Compound  Symmetry  Functional  Formation energy per atom [eV atom⁻¹]
Ga2RuTi2  P4/mbm  r2SCAN  -0.5
HfNpCe2N4  P2/m  r2SCAN  -1.7
TaZr5Sb2  I4/mcm  r2SCAN  -0.5
IrCoZrMg  F-43m  r2SCAN  -0.5
UPr2Se5  Pnma  r²SCAN+rVV10  -2.0
Ga4InPd  I4/mcm  r2SCAN  -0.2
Zn12Ca  I4/mmm  r2SCAN  -0.2
CuCeCsI6  C2  r²SCAN+rVV10  -1.1
CuTiHf  P4/mmm  r2SCAN  -0.1
MnYF7  P21/c  r²SCAN+U  -3.4
BaCsPTe4  P21/m  r²SCAN+rVV10  -0.9
Zn2Pt4HfMg  P4/mmm  r2SCAN  -0.9
Pt3NiLa2P4  P-4m2  r2SCAN  -1.1
SnCaBa  Pnma  r2SCAN  -0.8
RbCdPuS3  P21/m  r²SCAN+rVV10  -1.5
Ti4MoPd  P4/mmm  r2SCAN  -0.2